Simulation summary

| Crystal | Symmetry | System | Functional | Result |
|---|---|---|---|---|
| monoclinic MnCoPt2Ni2(001) surface | P2/m, No. 10 | 19.0 Å film | BEEF-vdW | density of states within about 0.2 eV of the Fermi energy 0.872 states/eV per atom; spin polarization near the Fermi level -28.80 %; maximum atom-resolved spin moment 3.540 μB |
| tetragonal YScGa(100) surface | P4/nmm, No. 129 | 8.5 Å film | HSEsol | density of states within about 0.2 eV of the Fermi energy 0.788 states/eV per atom |
| cubic LaN2(110) surface | Fm-3m, No. 225 | 4.1 Å film | r2SCAN+SOC | density of states within about 0.2 eV of the Fermi energy 0.738 states/eV per atom |
| Sc2TaNbGe2 | - | (001)-oriented slab, about 15 Å thick, with Hf for the outermost Sc | r2SCAN meta-GGA | density of states within about 0.2 eV of the Fermi energy 0.962 states/eV per atom |
| Pt4AgZn5 | P4/mmm | - | DFT-LDA | density of states within about 0.2 eV of the Fermi energy 0.232 states/eV per atom |
| Y8Ag2Ga | - | (100)-oriented slab, about 8 Å thick (on the ordered crystal's own axes), with Li for the outermost Ag | mBEEF | density of states within about 0.2 eV of the Fermi energy 1.187 states/eV per atom |
| monoclinic TiSbSe4 | C2/m, No. 12 | 2D slab, 1 layer | DFT-LDA | density of states within about 0.2 eV of the Fermi energy 0.414 states/eV per atom |
| orthorhombic TiPtSi2(010) surface | Pmn21, No. 31 | 11.1 Å film | HSE06 hybrid DFT | density of states within about 0.2 eV of the Fermi energy 0.516 states/eV per atom |
| hexagonal ScNb2B6(10-10) surface | P6/mmm, No. 191 | 4.6 Å film | r2SCAN meta-GGA | density of states within about 0.2 eV of the Fermi energy 0.448 states/eV per atom |
| rhombohedral Ru2RhCoAl4(11-20) surface | R3m, No. 160 | 6.2 Å film | DFT (PBEsol) | density of states within about 0.2 eV of the Fermi energy 0.895 states/eV per atom |
| tetragonal Zr5Zn4Ga(110) surface | P4/mmm, No. 123 | 6.5 Å film | DFT (PBEsol) | density of states within about 0.2 eV of the Fermi energy 1.035 states/eV per atom |
| tetragonal CoGa3(100) surface | P42/mnm, No. 136 | 6.2 Å film | MS2 | density of states within about 0.2 eV of the Fermi energy 0.635 states/eV per atom |